{"compound": "Ti2AlC", "space_group": "P63/mmc", "system": "Cl trapped at a vacancy of Al, Cl next to 6 Ti and 6 Al", "method": "r2SCAN", "shortest Cl-Ti distance [Å]": 2.60, "shortest Cl-Al distance [Å]": 3.33, "distance of Cl from the nearest ideal Al site (a vacated one) [Å]": 0.35}